Computed values

Mg<sub>2</sub>SiSe<sub>4</sub> (I-42m) by GGA-PBEsol -> ε<sub>s</sub> 8
YNbO<sub>4</sub> (Cmmm) by MACE-MPA-0 (machine-learned potential) -> lowest zone-center optical phonon frequency (negative if imaginary) -211.2 cm-1